First-principles data

r²SCAN+rVV10 predicts that hypodiboric acid (P2_1/c) has a mean Bader basin volume (H) of 1.6 Å³, a mean Bader basin volume (B) of 5.0 Å³ and a mean Bader basin volume (O) of 16.8 Å³.
r²SCAN+U+rVV10 gives K2MnSnI6 (R-3) a mean Bader basin volume (K) of 24.0 Å³, a mean Bader basin volume (Mn) of 13.8 Å³, a mean Bader basin volume (Sn) of 24.9 Å³ and a mean Bader basin volume (I) of 52.0 Å³.